Simulation summary

At the HSE06 with spin-orbit coupling level, PbGe₂S₃ in P2₁/c, no. 14 shows a difference between the direct and fundamental band gaps (HSE06+SOC) of 0.20 eV and a HSE06 band gap reduction due to spin-orbit coupling of 0.23 eV.

According to HSE06 with spin-orbit coupling, CsSbS₂ in C2/c, no. 15 has a difference between the direct and fundamental band gaps (HSE06+SOC) of 0.00 eV and a HSE06 band gap reduction due to spin-orbit coupling of 0.05 eV.

At the HSE06 with spin-orbit coupling level, NaCu3Te2 in R-3m shows a difference between the direct and fundamental band gaps (HSE06+SOC) of 0.00 eV and a HSE06 band gap reduction due to spin-orbit coupling of 0.27 eV.

At the HSE06 with spin-orbit coupling level, In₄HgP₄S in R3m, no. 160 shows a difference between the direct and fundamental band gaps (HSE06+SOC) of 0.00 eV and a HSE06 band gap reduction due to spin-orbit coupling of 0.05 eV.

At the HSE06 with spin-orbit coupling level, CsK2As7P4 in P-1 shows a difference between the direct and fundamental band gaps (HSE06+SOC) of 0.08 eV and a HSE06 band gap reduction due to spin-orbit coupling of 0.00 eV.

According to HSE06 with spin-orbit coupling, VTlS₃ in Cmc2₁, no. 36 has a difference between the direct and fundamental band gaps (HSE06+SOC) of 0.00 eV and a HSE06 band gap reduction due to spin-orbit coupling of 0.01 eV.

At the HSE06 with spin-orbit coupling level, Rb₂P₃ in Fmmm, no. 69 shows a difference between the direct and fundamental band gaps (HSE06+SOC) of 0.00 eV and a HSE06 band gap reduction due to spin-orbit coupling of 0.00 eV.

At the HSE06 with spin-orbit coupling level, RbCuH2 in C2/c shows a difference between the direct and fundamental band gaps (HSE06+SOC) of 0.18 eV and a HSE06 band gap reduction due to spin-orbit coupling of 0.00 eV.

At the HSE06 with spin-orbit coupling level, ordered AgBr₀.₅Cl₀.₅ in Amm2, no. 38 shows a difference between the direct and fundamental band gaps (HSE06+SOC) of 0.45 eV and a HSE06 band gap reduction due to spin-orbit coupling of 0.04 eV.